Calculated properties

Compound  Case  Functional  Remark  ¹⁷⁷Hf isotropic hyperfine parameter a_iso [MHz]  Dipolar ¹⁷⁷Hf hyperfine coupling constant T (A∥ = a_iso + 2T) [MHz]
monoclinic hafnium dioxide  F-for-O substitution adjacent to a F-for-O substitution, charge -1, spin 1/2, on the O site with 3 Hf at a mean 2.08 Å and the O site with 3 Hf at a mean 2.08 Å, about C1 symmetry, nucleus: Hf with 5 O at 2.05 to 2.60 Å and 1 F at 2.23 Å, with the most spin  HSE06  hardly checked against measurements for such a metal; the orbital term is left out, and may be large; the isotropic part lacks core polarization  138  -6.27